DFT results

Formula  Space group  Case  Theory  Remark  Result
ZrSSe  P2/m  sheet, 4 layers  HSE06+D3  -  electron affinity 5.25 eV
(001)-oriented MoGe2O6 surface  C2/c, No. 15  7.9 Å thick layer  GGA-PBEsol  -  surface energy 0.46 J/m²
Sn4S3Se4Te  Pm  neutral Sn vacancy (next to 4 S and 2 Se), 24-atom cell  HISS+SOC  -  calculated widest gap near the Fermi level 0.675 eV; calculated gap between filled and empty levels 0.675 eV
CuAuTeSe3  P21/m, No. 11  substitutional Nb on the Te site, site fraction 1/4  r²SCAN  -  substitution energy 1.78 eV
Sr2CuO3  Immm  Ta substituting for Cu, 1 in 5  HSE  -  density of states within about 0.4 eV of the Fermi level 0.116 states/eV per atom
(001)-oriented MnV10 surface  C2/m, No. 12  9.7 Å thick layer  GGA-PBEsol  -  density of states within about 0.2 eV of the Fermi level 1.416 states/eV per atom
InHf2N  R3m, No. 160  neutral antisite Hf on the In sublattice, supercell size: 28 atoms  HSE  -  density of states within about 0.4 eV of the Fermi level 0.327 states/eV per atom
(110)-oriented SnCa3Se4 surface  P4/mmm, No. 123  5.9 Å thick layer  SCAN+rVV10  -  calculated smallest direct gap 1.913 eV
Pd5Ti3  Ibam, No. 72  neutral vacancy on the Ti sublattice (next to 10 Pd and 2 Ti), Pd-rich environment, 32 atoms per supercell  r²SCAN  -  formation energy 0.77 eV
Nb6MoCr  I4/mmm  (100) surface, 11.3 Å film  DFT-LDA  -  work function 4.32 eV
AlYSi  P31m, No. 157  neutral vacancy on the Si sublattice (next to 3 Al and 6 Y), supercell size: 27 atoms  DFT-LDA  -  density of states within about 0.4 eV of the Fermi level 0.529 states/eV per atom
(010)-oriented ordered Ga0.4Al0.6As surface  Cm, No. 8  6.0 Å thick layer  r²SCAN+D3(BJ)  -  surface energy 1.00 J/m²
Hg7Se2Te5  Cm, No. 8  neutral antisite Hg on the Te sublattice (site 4 of 5), supercell size: 42 atoms, reference: pure elements  DFT-LDA  doubtful: it includes the strain energy of another functional's geometry  formation energy 2.90 eV
(100)-oriented SnLaMg surface  P4/nmm, No. 129  9.2 Å thick layer  HISS  doubtful: it includes the strain energy of another functional's geometry  surface energy 1.00 J/m²
Pb3PdO4  I4/mmm  -  WC  -  calculated band gap 0.00 eV
AlSiO3  P-31m  (10-10) surface, 16.4 Å film  HSE  -  calculated smallest direct gap 5.186 eV
(10-10)-oriented CoW surface  P63/mmc, No. 194  8.3 Å thick layer  HSE  doubtful: it includes the strain energy of another functional's geometry  surface energy 3.36 J/m²
ordered Mg0.25Zn0.75S  I-42m, No. 121  substitutional Au on the Mg site, site fraction 1/4  mBJ  doubtful  net spin moment of the cell 1 μB
Au4PdSr  P-6m2, No. 187  neutral vacancy on the Au sublattice (6-fold site), supercell size: 36 atoms, reference: pure elements  r²SCAN  -  formation energy 0.68 eV
ordered In0.25Ga0.75Se  -  neutral vacancy on the In sublattice in a sheet, supercell size: 32 atoms, reference: pure elements  r²SCAN+rVV10  doubtful: it includes the strain energy of another functional's geometry  formation energy 2.79 eV
A15 Nb3Ge  Pm-3n, No. 223  substitutional Gd on the Nb site, site fraction 1/24  GGA-PBEsol  -  substitution energy 1.22 eV
(110)-oriented AuTa8 surface  I4/mmm, No. 139  20.4 Å thick layer  GGA-PBEsol  -  work function 4.89 eV
Ni2PdFe2Mn  -  (110)-oriented film, around 7 Å in thickness, indices relative to the ordered structure's axes, outermost Mn exchanged for V  r²SCAN  doubtful  spin polarisation near the Fermi level -28.89 %
Ti2TaSr3O9  P-3m1, No. 164  -  HISS+SOC  -  density of states within about 0.4 eV of the Fermi level 0.180 states/eV per atom